Calculated properties

polar orthorhombic (Pca21) HfO2 with Nd on 6.25% of the cation sites and compensating vacancies on 1.56% of the O sites, (111) film at -2% biaxial strain, one quasi-random Hf30Nd2O63 cell, uniform polarization reversal with oxygen crossing the cation planes, through Pbcm by PBEsol (remark: not checked against measurements) => switching barrier 144.3 meV per formula unit, energy of the reversed state relative to the start, with the dopants left in place 10.8 meV per formula unit, spontaneous polarization (half the charge switched along c) 65.9 μC/cm²
diamond cubic Si [Fd-3m], Ga on Si's site next to interstitial Cr, charge +1, spin 2, about Cs symmetry, nucleus: Si with 4 Si at 2.33 to 2.36 Å, 4.85 Å from the atom with the most spin, mean of 2 alike by HSE06 (remark: the isotropic part lacks core polarization) => isotropic ²⁹Si hyperfine coupling a -5.23 MHz, axial ²⁹Si hyperfine coupling b (A∥ = a + 2b) -0.34 MHz
gaseous SiF2(SMe), name: difluoro(methanethiolato)silicon by binary-encounter-Bethe (BEB) theory on G0W0 levels//ωB97X-D3(BJ) (remark: this method missed its lab check) => peak total electron-impact ionization cross section 11.5 Å²
wurtzite GaN [P63mc], Au on Ga's site, charge +1, spin 3/2, about C3v symmetry, nucleus: Ga with 4 N at 1.94 to 1.96 Å, 3.23 Å from the atom with the most spin, mean of 3 alike by r²SCAN on HSE06 geometries (remark: the isotropic part lacks core polarization; in a test radical the isotropic part was over 25% off the all-electron value) => isotropic ⁶⁹Ga hyperfine coupling a -17.5 MHz, axial ⁶⁹Ga hyperfine coupling b (A∥ = a + 2b) 0.88 MHz
an extra Ti atom in amorphous Al2O3, charge +2, Fermi level at mid-gap, mean over cells' lowest sites by r²SCAN+rVV10 on r²SCAN geometries (remark: not checked against measurements; a learned potential made the glass) => solution energy (against bulk Ti) -1.08 eV, solution energy (against a free Ti atom) -5.96 eV
one rhodium atom incorporated on the cobalt sublattice of CoSi at 0.1 Å below the Co/Si-terminated (100) face by BEEF-vdW on rescaled rev-vdW-DF2 geometries (remark: the same calculation in rev-vdW-DF2 missed its lab check on pure metals) => segregation energy (from the like site 4.3 Å deep, negative if this site is favored) -0.77 eV
bare amorphous Al2O3, surface Al atom (bonded to 5 O, and to F of the adsorbate; 0.9 Å below the adsorbate-free surface's top heavy atom) beside intact adsorbed WF6, coverage 0.90 per nm² by r²SCAN ΔSCF on r²SCAN+rVV10 geometries (remark: its lab check passed, but had no case like this; one small patch, and a learned potential made the glass; partly dissociated, with a bond stretched by over 18%; its calibration, in a metal, may not carry over; at best metastable, as a reacted form is lower) => core-level Al 2p3/2 binding energy (from the vacuum level of the adsorbate-free surface, calibrated to one measured line) 80.35 eV
HfZrO₄ (HZO) [Pc], oxygen divacancy, O sites coordinated by 2 Hf + 2 Zr (mean bond 2.19 Å) and by 2 Hf + 2 Zr (mean bond 2.19 Å), magnetic moment 0 μB for q = 0 and 1 μB for q = -1, q = 0 in its metastable geometry by r2SCAN (remark: one charge is never the lowest (negative U); from an extrapolated curve; such values missed their lab check) => relaxation energy (charge -1, from the geometry of charge 0) 0.60 eV, Huang Rhys factor (charge -1, from the geometry of charge 0) 15
the reaction SiH2I2* → SiH2I* + I* on Si-terminated tetragonal MoSi2(112) precovered with 8.1 Cl per nm², 1.24 nm² cell by rev-vdW-DF2 (remark: this method missed its lab check on clean surfaces' barriers; the surface itself rearranges; the layer has a lower arrangement that the search missed; the layer rearranges into a higher form than its reference, and a lower one may exist; may include a further rebuilding of the surface; the barrier may be too low, as DFT didn't follow the whole path) => activation barrier from the adsorbed reactant 2.22 eV
RuAl(110)/O-terminated α-quartz SiO₂(0001) coincidence interface with Cl substituted on Al sites, interfacial solute density of one atom per 1.26 nm², 10:6 surface cells in coincidence at 0°, SiO₂ side strained by 1.1% and -1% by PBEsol (remark: not checked against measurements; an idealized interface, with no sites tried inside the SiO2; the partner has distorted; the interface was relaxed in a higher electronic state; the solute relaxes over 1 Å off that site) => segregation energy from a substitutional site in bulk RuAl (negative if bound) (most stable site) -3.71 eV
amorphous 3:1:2 indium-gallium-zinc oxide, O atom (bonded to 1 In, 1 Ga and 2 Zn; 3.71 Å from the defect) at interstitial H (charge -1; as a hydroxyl; nearest metals Ga at 2.4 Å, Ga at 2.5 Å, In at 2.6 Å, In at 2.7 Å and Zn at 3.2 Å) by HSE06 on r²SCAN geometries (remark: such values missed their lab check; a learned potential made the glass; it may ionize in a larger cell; metals trap two of the electrons, and in HSE06 such forms are almost never as stable as charge +1) => quadrupole coupling C_Q of ¹⁷O -2.25 MHz
the reaction SiH2Cl2* → SiHCl2* + H* on Si-terminated tetragonal WSi2(112) precovered with 14.5 F per nm², 1.24 nm² cell by harmonic transition-state theory on RPBE//rev-vdW-DF2 (remark: the surface itself rearranges; the layer rearranges into a lower form than its reference; the layer has a lower arrangement that the search missed; counts from the reactant's rearranged layer; may include a further rebuilding of the surface; the reactant is unbound in this method, so this means little) => log10 of the forward rate constant in s⁻¹ (200 °C) -8.7, log10 of the forward rate constant in s⁻¹ (300 °C) -5.1, log10 of the forward rate constant in s⁻¹ (400 °C) -2.5
diamond (carbon), interstitial Mg atom, q = -2 by PBEsol (remark: from a small supercell, whose images affect the defect strongly) => on-site force constant of Mg (softest direction) 22.9 eV/Å², on-site force constant of Mg (intermediate direction) 30.2 eV/Å², on-site force constant of Mg (stiffest direction) 43.5 eV/Å²
orthorhombic (Pca2_1) ZrO₂(001) ferroelectric capacitor with Mo(110) electrodes at zero bias, 8 cation planes thick, bcc Mo strained to fit the film, abrupt single-domain model, polarization counted from cubic fluorite, with 1 O added for each outermost cation at its top interface, polarized away from the top interface by LDA on r²SCAN+rVV10 geometries (remark: the same calculation in HSE06 missed its lab check) => electron barrier (interface that the polarization points away from) 1.35 eV, electron barrier (interface that the polarization points toward) 1.11 eV, hole barrier (interface that the polarization points away from) 2.45 eV, hole barrier (interface that the polarization points toward) 2.69 eV
Sb atom dissolved interstitially in amorphous SiBCN with 8% H content, averaged over the lowest-energy site in each cell by HSE06 on r²SCAN geometries (remark: not checked against measurements; the glass is a bond-switching model; the guest binds to a flaw of the glass in some cells; inside a band) => transition level above valence band (+4/+3) -0.72 eV
TiSi [Pnma], interstitial I, another low site, I takes a site of Si and pushes that atom out, I next to 7 Ti and 4 Si, host Si displaced off the lattice sites, 0.10 Å from the nearest ideal Si site by r2SCAN => Bader charge of I -0.92 e, Bader volume of I 24.0 Å³